Simulation summary

- Al3NiRu [I4mm], (110) facet, 6.5 Å film: PBE calculated band gap 0.00 eV
- ordered PbS0.4Se0.4Te0.2 [R-3m], (11-20) facet, 4.3 Å film: PBE calculated band gap 1.50 eV